First-principles data

- bare Al(111) substrate, ordered monolayer of the amine C12H27N (R-NH2 → RNH2*, R = dodecyl), molecules packed at 4.84 per nm², 1 to a cell: rev-vdW-DF2 (remark: not checked against measurements) work function of the unfunctionalized surface 4.32 eV
- bare Ir(111) substrate, ordered monolayer of the phosphonic acid C12H11O3P (R-PO(OH)2 → RPO3H* + ½ H2, R = biphenyl-4-yl), molecules packed at 4.49 per nm², 2 to a cell: optB88-vdW on rev-vdW-DF2 geometries (remark: not checked against measurements; noisy by about 0.05 eV) work function of the unfunctionalized surface 5.77 eV
- bare Ag(111) substrate, ordered monolayer of the carboxylic acid C12H25NO2 (R-COOH → RCOO* + ½ H2, R = 11-aminoundecyl), molecules packed at 4.63 per nm², 1 to a cell: optB88-vdW on rev-vdW-DF2 geometries (remark: not checked against measurements; noisy by about 0.05 eV) work function of the unfunctionalized surface 4.80 eV
- bare Cu(100) substrate, ordered monolayer of the thiol C6H5F9S (R-SH → RS* + ½ H2, R = 1H,1H,2H,2H-perfluorohexyl), molecules packed at 2.25 per nm², 1 to a cell: optB88-vdW on rev-vdW-DF2 geometries (remark: not checked against measurements; noisy by about 0.05 eV) work function of the unfunctionalized surface 4.83 eV